Ge(100)-(2×1) with one OH and one H on each dimer, all OH on the same side of the dimer row, after replacing 3.1 OH per nm² by F, reaction OH(surface) + 1/2 F2(g) → F(surface) + 1/2 O2(g) + 1/2 H2(g), in-plane supercell area: 1.28 nm2 | rev-vdW-DF2//r2SCAN+rVV10 (remark: r2SCAN+rVV10 missed its lab check on metals) | avg. reaction energy, zero to current coverage -0.56 eV
bare monoclinic ZrO2(-111), W atom (bonded to 6 F, and to O of the surface) of intact adsorbed WF6, coverage 0.75 per nm² | r2SCAN on r2SCAN+rVV10 geometries (remark: at best metastable, as a reacted form is lower) | Bader effective charge of tungsten in the ground state 3.32 e
F/a-SiO₂ at 4.1 F atoms nm⁻², Zr atom (bonded to 4 Cl, and to F of the surface) of intact adsorbed ZrCl4, areal coverage of 0.69 per square nanometer | PBEsol ΔSCF on r2SCAN+rVV10 geometries (remark: its lab check passed, but had no case like this; one small patch, and a learned potential made the glass; the surface is metastable, as it has a lower form; its calibration, in a metal, may not carry over; less sure for a transition metal in a compound) | EB(Zr 3d5/2) (adsorbate-free surface E_vac = 0, calibrated to one experimental line) 188.25 eV
c-silicon, gold–gallium defect pair (Au_Si–Ga_Si), charge -1, spin 1/2, about Cs symmetry, nucleus: Si with 3 Si at 2.32 to 2.37 Å and 1 Au at 2.39 Å, with the most spin, mean of 2 alike | DD-PBE0 on HSE06 geometries (remark: the isotropic part lacks core polarization) | isotropic part of the ²⁹Si hyperfine tensor -90.8 MHz | b(²⁹Si) (A∥ = a + 2b) -20.8 MHz
hydrogenated amorphous Si network (H₁₂Si₁₀₈) in which 10% of the atoms are H, reaction Si-H + CH3OH → Si-OCH3 + H2 of one molecule with one Si-H bond, at one 1.5 Å bond picked as typical, with the attacked Si bonded to H at 1.50, Si at 2.33, Si at 2.35 and Si at 2.48 Å, and the leaving H to 1 Si, with the molecule beside it, before it reacts | r2SCAN+rVV10 (remark: a learned potential made the glass) | partial charge of the attacked silicon from Bader analysis 0.61 e | q_Bader(leaving H) -0.62 e | q_Bader(O of the molecule) -1.18 e | AIM charge on the hydrogen atom being transferred 0.60 e
bare θ-TaN(0001), ending in Ta, ordered monolayer of the carboxylic acid C19H38O2 (R-COOH → RCOO* + ½ H2, R = octadecyl), 3.84 molecules per nm², 2 per cell | optB88-vdW on rev-vdW-DF2 geometries (remark: not checked against measurements; noisy by about 0.05 eV) | work function of the unfunctionalized surface 5.26 eV
titanium disilicide (TiSi₂) (space group Cmcm), freestanding [100]-oriented nanowire, 1.36 nm in diameter,, Ti₁₂Si₂₄ per period, 36 atoms in total | RPBE on rescaled r2SCAN geometries (remark: functionals differ widely on its moments; its moments gain little, and may vanish with more k-points) | highest atom-resolved magnetic moment 0.12 μ_B | lowest site magnetic moment (largest moment taken as positive) 0.00 μ_B | summed site magnetic moments Σm_i per 36-atom cell 0.33 μ_B
isolated slab with 6 metal-atom layers built from bulk antipolar Pbca HfO₂ in the (100) orientation, top and bottom surfaces each with 1 HF added per 26 Å², Miller indices of the 10.0 × 5.2 × 5.0 Å cell | r2SCAN+rVV10 (remark: not checked against measurements; the bare film is only metastable; sensitive to the arrangement of H) | ionisation energy change ΔIE from the bare film (bulk band-edge reference, two-face average) 0.43 eV